First-principles data

[GGA-PBEsol] perovskite CaTiO3 with 1 Ca replaced by Na and 1 Ti by Ta in a supercell of 8 formula units, one quasi-random cell, stress-free, space group P1, pseudocubic axes a ≤ b ≤ c (remark: the same calculation in r2SCAN+rVV10 missed its lab check; the perovskite cell's tilts and polarity may come from its cation order; the cell is polar, so this may be a frozen ferroelectric's response): frequency of the a-polarised soft phonon = 85 cm⁻¹, b-axis soft-mode frequency = 50 cm⁻¹, soft-mode frequency ωs in the c direction = 209 cm⁻¹, Δε_soft/ε_ion along a = 0.30, soft-mode share of the b-axis lattice permittivity = 0.73, soft-mode fraction of the ionic dielectric tensor component ε_ion,cc = 0.13
[GGA-PBEsol] rutile-type TiO2 with 1 substitutional Sr on the Ti sublattice and 1 vacancy on the O sublattice per 12-formula-unit cell, lowest arrangement found, stress-free, space group P1, the ideal rutile cell's axes a ≤ b (remark: the same calculation in r2SCAN+rVV10 missed its lab check; the rutile cell is probably only metastable; the rutile cell is partly reconstructed; the rutile cell can't hold a distortion that may lower it; the cell is polar, so this may be a frozen ferroelectric's response; undoped rutile TiO2 comes out much too soft): frequency of the a-polarised soft phonon = 77 cm⁻¹, b-axis soft-mode frequency = 77 cm⁻¹, soft-mode frequency ωs in the c direction = 77 cm⁻¹, Δε_soft/ε_ion along a = 0.11, soft-mode share of the b-axis lattice permittivity = 0.23, soft-mode fraction of the ionic dielectric tensor component ε_ion,cc = 0.12